First-principles data

RhRu2 [C2/c], +2.4% [001] uniaxial strain | DFT-LDA | average DOS within approximately ±0.2 eV of the Fermi level 0.842 states/eV per atom | E(ε) − E(0) 9.286 meV atom⁻¹ | axial stress under uniaxial loading (tensile positive) 9.655 GPa
Ga2Al2NSb3 [P-4m2] | DFT (PBEsol) | average DOS within approximately ±0.2 eV of the Fermi level 0.224 states/eV per atom